DFT results

PET-OMAD-S (machine-learned potential) gives orthorhombic W₂Mo (Fmmm) a volume of 15.6 Å³/atom.
CHGNet 0.3.0 (machine-learned potential) predicts that tetragonal PbTiN₂ (P4/nmm) has a volume of 14.8 Å³/atom.